SnGe9 [Imm2, No. 44], +2.25% uniaxial deformation along [100] by GFN1-xTB (tight binding) => V/N 25.2 Å³/atom
K4PI [R-3m, No. 166] by PET-OMAD-S (machine-learned potential) (remark: without LO-TO splitting) => highest optical phonon frequency at Γ 223 cm⁻¹
Pb2SiN2Cl2 [C2/m], at 6 GPa by rVV10 => V/N 18.8 Å³/atom
Al2S3 [R3] by PBEsol (remark: without LO-TO splitting) => highest optical phonon frequency at Γ 547 cm⁻¹